crystal; space group; case; method; result
C8O4Se2; Pnnm; at 2 gigapascals; r2SCAN+D3(BJ); "longest C–neighbour distance in the first coordination sphere 1.493 Å; volumetric strain -9.867 %"
thiourea (CH4N2S); Pnma; at 8 gigapascals; HSE06+D3; "longest C–neighbour distance in the first coordination sphere 1.320 Å; volumetric strain -26.60 %"
C3S8; P-1; -; r2SCAN+D3(BJ); longest C–neighbour distance in the first coordination sphere 1.734 Å
C5H4N2O2; P21/m; at 2 gigapascals; r2SCAN+D3(BJ); "longest C–neighbour distance in the first coordination sphere 1.497 Å; volumetric strain -9.043 %"
MoTaTi2C3; P-1; (010) in-plane biaxial strain of +0.5%; r2SCAN meta-GGA; "longest C–neighbour distance in the first coordination sphere 2.240 Å; εzz (z normal to the (010) plane) -0.336 %"
C28H20N2O2S2; P21/c; at 1.5 gigapascals; r2SCAN+D3(BJ); "longest C–neighbour distance in the first coordination sphere 1.509 Å; volumetric strain -8.237 %"
C4H6O2; P21/c; at 6 gigapascals; HSE06+D3; "longest C–neighbour distance in the first coordination sphere 1.487 Å; volumetric strain -21.26 %"
Cu2Cr4CN; Pmm2; ε_[001] = -1.5%, uniaxial; DFT (PBEsol); "longest C–neighbour distance in the first coordination sphere 1.964 Å; ⟨ε⊥⟩ 0.316 %"
HfNb6C2N5; Imm2; at 16 GPa; r2SCAN meta-GGA; "longest C–neighbour distance in the first coordination sphere 2.202 Å; volumetric strain -4.705 %"
Ge3Si3C4; Imm2; -; r2SCAN meta-GGA; longest C–neighbour distance in the first coordination sphere 2.009 Å
C5H6N2O5; P-1; -1.2% biaxial strain in the (001) plane; r2SCAN+D3(BJ); "longest C–neighbour distance in the first coordination sphere 1.496 Å; εzz (z normal to the (001) plane) 1.159 %"
C8H14O4; P1; (010) in-plane biaxial strain of +0.5%; rVV10; "longest C–neighbour distance in the first coordination sphere 1.542 Å; εzz (z normal to the (010) plane) -0.707 %"